First-principles data

According to r2SCAN, O at an interstitial site in a-InGaZnO4 (at a site where it rests at charge 0 as a peroxide ion, with O bonded to In at 2.22 Å, and O bonded to Ga at 1.92 Å, Ga at 2.08 Å, In at 2.39 Å) (remark: a learned potential made the glass; not checked against measurements, and a related check on crystals missed; the RPA puts such levels lower in energy; one site in one model; includes a lasting rearrangement of the glass) has a (2−/0) level's depth below the conduction band minimum of 1.06 eV.

According to RPBE//rev-vdW-DF2, SiH2OC(CH3)(CHC(CH3)(O)) adsorbed on Si-terminated MnP-type RhSi(011) (axes b < a < c) (remark: the same calculation in rev-vdW-DF2 missed its lab check) has a formation energy with CH4(g), H2O(g), SiH4(g) and H2(g) as reference species of 4.68 eV.

According to rev-vdW-DF2 on r2SCAN+rVV10 geometries, one molecule of CH4 on freestanding holey graphene with one carbon hexagon removed and the 6 C atoms bordering the hole exchanged for O (remark: r2SCAN+rVV10 missed its lab check on the few such cases measured) has a physisorption energy E_phys (negative if exothermic) of -0.144 eV.

At the harmonic transition-state theory on optB88-vdW//rev-vdW-DF2 level, CCHCHCHC(a) → CHCHC(a) + CHC(a) at the Al-terminated Al3Ti(110) surface (remark: the same calculation in rev-vdW-DF2 missed its lab check on barriers) shows a log10(k_1/s⁻¹), forward step, T = 200 °C of 1.4, a log10(k_1/s⁻¹), forward step, T = 300 °C of 3.4, a log10(k_1/s⁻¹), forward step, T = 400 °C of 4.9 and a log10 of the reverse rate coefficient in s⁻¹ per surface site at 300 °C, for unit coverages of the reacting species of 5.4.

At the HISS level, oxygen vacancy (V_O) close to the interface between amorphous Al2O3 and amorphous In3GaZn2O8 (3.2 Å from interface 1 in a-Al2O3, coordinated by 3 Al) (remark: one site in one model; shallow levels aren't counted; a lower structure may be missing) shows a charge state stable throughout the band gap of amorphous In3GaZn2O8 of 2 e.

According to harmonic transition-state theory on rev-vdW-DF2, dissociation of H from adsorbed AlH2(N(CH3)2), leaving AlH(N(CH3)2)* with H* also adsorbed, on the Al/Co-terminated (110) facet of CoAl (remark: this method missed its lab check on barriers) has a log10(k_1/s⁻¹), forward step, T = 200 °C of 13.0, a log10(k_1/s⁻¹), forward step, T = 300 °C of 13.1, a log10(k_1/s⁻¹), forward step, T = 400 °C of 13.1, a log10 of the reverse rate coefficient in s⁻¹ per surface site at 300 °C, for unit coverages of the reacting species of 11.7 and a log10 of the reaction probability per incident gas molecule at 300 °C of 0.0.

At the ωB97M-V//ωB97X-D3(BJ) level, the gas-phase dissociative electron attachment e⁻ + BCl2(OSiH3) → BCl2 + SiH3O⁻ (remark: not checked against measurements) shows a thermochemical threshold E_th(0 K) of 3.29 eV.

According to ωB97X-D3(BJ), gaseous [InBr3]2 (name: indium tribromide dimer) has a charge on each indium atom by Hirshfeld partitioning of 0.45 e, a minimum Hirshfeld charge on a single Br atom of -0.19 e and a most positive stockholder (Hirshfeld) charge of any Br atom of -0.07 e.